Formula & Theory & Remark & σ[ε(+1/-1)] over samples, each charge at its lowest-energy site [eV] \\
\hline
H interstitial in low-density amorphous InGaZnO4 (5.24 g/cm³) & DD-PBE0 & a learned potential made the glass; not checked against measurements; some of its traps are shallow in r2SCAN, and may ionise in a larger cell & 0.19 \\